Calculated properties

compound, case, method, remark, result
loss of Cl⁺ from gas-phase SnCl3(NH2)⁺ leaving neutral SnCl2(NH2), -, ωB97M-V//ωB97X-D3(BJ), not checked against measurements, D(0 K) 6.89 eV
substitutional Ge on the Mo site in freestanding 2H-MoTe2 monolayer, -, r²SCAN+rVV10, such values missed their lab check, transition level ε(+/0) measured from the VBM -0.01 eV; transition level ε(+/0) measured down from the CBM 1.18 eV; ε(+1/0) vs. vacuum -5.09 eV; transition level ε(0/-) measured from the VBM 0.69 eV; transition level ε(0/-) measured down from the CBM 0.48 eV; ε(0/-1) vs. vacuum -4.39 eV
unpassivated a-HfO2 slab without adsorbates, "reaction Hf(NMe2)4 → Hf(NMe2)3* + NMe2* (Hf(NMe2)4 = tetrakis(dimethylamido)hafnium), 1.19 nm² cell, gas at 10 Pa", transition-state theory on ωB97M-V//r²SCAN+rVV10, r2SCAN+rVV10 missed its lab check on sticking probabilities; one patch of a glass that a learned potential made; other bonds change too; the adsorbed molecule has a nearly broken bond, "Arrhenius Ea of the reaction from the adsorbed state at 250 °C 0.37 eV; log k (base 10, k in s⁻¹) for the surface reaction from the adsorbed state at 250 °C 9.9"
gaseous Nb(NtBu)(OtBu)3, -, PBE0-D3(BJ), -, "Nb-N bond distance, center to ligand 1.759 Å; Nb-O bond distance, center to ligand 1.895 Å; IAO atomic charge at the Nb center 1.57 e; q(Nb) of the central atom from Bader analysis 2.61 e"
tetragonal rutile tin dioxide, "Ag replacing Sn, in its lowest form at each charge", r²SCAN, not checked against measurements, transition level ε(0/-) measured from the VBM 0.88 eV; pressure coefficient of ε(0/-1) − EV 29 meV/GPa; pressure coefficient of the depth of the (0/-1) charge transition level below the conduction band edge 24 meV/GPa
Ni(C2H5)Cl + H → NiCl + C2H6 reaction with all species adsorbed on Ni(111), -, RPBE//rev-vdW-DF2, "the saddle is only one stage's, and another may be higher; DFT didn't follow the whole path", transition-state energy relative to the separately adsorbed reactants 0.28 eV
H2 on Mo(321) with 10.8 preadsorbed F atoms per nm², 1.11 nm² cell, optB88-vdW//rev-vdW-DF2, the same calculation in rev-vdW-DF2 missed its lab check on clean surfaces; it may split as it lands; it binds differently on the clean surface, "change in adsorbate binding energy from the clean surface (positive = weakened, negative = strengthened) 0.30 eV"
a-InGaZnO (In:Ga:Zn = 1:4:1), "Ga atom (bonded to 4 O at 1.83 to 1.87 Å) (the 3rd highest in coupling of 4 such), defect-free, quenched sample 1", r²SCAN, such values missed their lab check; a learned potential made the glass, C_Q (e²qQ/h) of ⁷¹Ga -11.0 MHz; quadrupolar asymmetry parameter ηQ 0.26
gaseous triphenylbismuth (BiPh3), "C atom (bonded to H and 2 C; the 3rd highest in binding energy of 3 such; one of 6 alike), isolated molecule", r²SCAN+rVV10, -, r(C-H) 1.08 Å; C–C bond length 1.39 Å
Si-N cleavage reaction in the SiN_x wet etch by aqueous HF (model cluster Si(NH2)2F-NH2), "3 further explicit waters, etchant at 1 mol/L, associative path", LC-ωPBE-D3(BJ)/SMD//B3LYP-D4, this method missed its lab check, "reactant-complex free energy at 25 °C, referenced to the free reactants 10.0 kJ mol⁻¹; first transition-state free energy referenced to the reactants at infinite separation (silicon–fluorine bond formation, 25 °C) 19.1 kJ mol⁻¹; Gibbs energy change from the separated reactants to the first intermediate (adduct) at 25 °C -43.9 kJ mol⁻¹; G(INT2, adduct) − G(separated reactants) at 25 °C -44.8 kJ mol⁻¹; Gibbs energy at 25 °C of the second transition state, where the silicon–nitrogen bond breaks, referenced to infinitely separated reactants -13.0 kJ mol⁻¹; free energy of the product complex with respect to the isolated reactants at 25 °C -126.8 kJ mol⁻¹"
free pair of neutral hydrogen and silver atoms, "lowest electronic state found, relative to the separate atoms", scalar-relativistic PBE0, not checked against measurements, pair potential V(r) at r = 1.2 Å -0.211 eV; pair potential V(r) at r = 1.3 Å -1.274 eV
amorphous InGaZnO4 quenched at 270 K/ps, "Ga atom (bonded to 4 O at 1.82 to 1.90 Å) (the lower in coupling of 2 such), defect-free, quenched sample 6", r²SCAN with semicore states, such values missed their lab check; a learned potential made the glass, C_Q (e²qQ/h) of ⁷¹Ga -21.1 MHz